compound & functional & Zn-O distance (new bond in the first product) [Å] & Zn-O Mayer bond order (new bond in the first product) & Hirshfeld charge on the Zn in the first product [e] & H-Cl distance (new bond in the second product) [Å] & H-Cl Mayer bond order (new bond in the second product) \\
\hline
ZnCl₂(g) + CH₃CH(CH₃)OH(g) → Zn(CH₃CH(CH₃)O)Cl(g) + HCl(g) & ωB97X-D3(BJ) & 1.77 & 0.97 & 0.58 & 1.28 & 0.99 \\